crystal; case; theory; remark; thermodynamic threshold energy at 0 K [eV]
gas-phase DEA reaction SiHFClBr + e⁻ → SiHFCl + Br⁻; -; ωB97M-V//ωB97X-D3(BJ); not checked against measurements; 0.86
the gas-phase dissociative ionization e⁻ + NH2Br → NHBr⁺ + H + 2 e⁻; -; PBE0-D3(BJ)//ωB97X-D3(BJ); "not checked against measurements; a ground state's spin is unsure"; 13.91
gas-phase dissociative ionization e⁻ + BMe2(OEt) → BMe2⁺ + OEt + 2 e⁻; -; B2GP-PLYP-D3(BJ)//ωB97X-D3(BJ); "not checked against measurements; a structure keeps a stray imaginary mode"; 11.79
reaction CoCl2(NH2)(g) + e⁻ → CoCl2(g) + NH2⁺(g) + 2e⁻; -; r2SCAN-D4//ωB97X-D3(BJ); not checked against measurements; 13.01
the gas-phase dissociative electron attachment e⁻ + TiCp(NH2) → TiCp⁻ + NH2; -; CCSD(T)//ωB97X-D3(BJ); "not checked against measurements; a ground state's spin is unsure"; 3.75
dissociative electron ionisation of an isolated AsH2I molecule giving neutral AsH2, I⁺ and 2 outgoing electrons; -; r2SCAN-D4//ωB97X-D3(BJ); not checked against measurements; 12.43
the gas-phase dissociative ionization e⁻ + GeHCl2 → GeHCl⁺ + Cl + 2 e⁻; -; r2SCAN-D4//ωB97X-D3(BJ); not checked against measurements; 12.05
the gas-phase ion-pair formation e⁻ + CH3CHFCH3 → iPr⁺ + F⁻ + e⁻; parent molecule: 2-fluoropropane; B2GP-PLYP-D3(BJ)//ωB97X-D3(BJ); not checked against measurements; 8.79
gas-phase dissociative ionization e⁻ + CoCp(CO) → Co(CO)⁺ + Cp + 2 e⁻; -; CCSD(T)//ωB97X-D3(BJ); "not checked against measurements; a large triples correction"; 11.13
the gas-phase ion-pair formation e⁻ + MoCl3(OMe) → MoCl2(OMe)⁺ + Cl⁻ + e⁻; -; PBE0-D3(BJ)//ωB97X-D3(BJ); not checked against measurements; 7.85
gas-phase ion-pair formation e⁻ + PbMe2 → PbMe⁺ + CH3⁻ + e⁻; -; ωB97M-V//ωB97X-D3(BJ); not checked against measurements; 8.56
GaCl⁺ formation from gas-phase GaCl2 (e⁻ + GaCl2 → GaCl⁺ + Cl + 2e⁻); -; PBE0-D3(BJ)//ωB97X-D3(BJ); not checked against measurements; 11.92
the gas-phase dissociative ionization e⁻ + ZrO2 → ZrO + O⁺ + 2 e⁻; -; CCSD(T)//ωB97X-D3(BJ); "not checked against measurements; a ground state's spin is unsure"; 19.93
reaction Cr(OH)(g) + e⁻ → Cr⁺(g) + OH⁻(g) + e⁻; -; CCSD(T)//ωB97X-D3(BJ); not checked against measurements; 8.76
gas-phase DEA reaction AsS2 + e⁻ → AsS + S⁻; -; CCSD(T)//ωB97X-D3(BJ); not checked against measurements; 0.50
the gas-phase dissociative electron attachment e⁻ + Mg(NCO)2 → Mg(NCO) + NCO⁻; -; ωB97M-V//ωB97X-D3(BJ); not checked against measurements; 1.30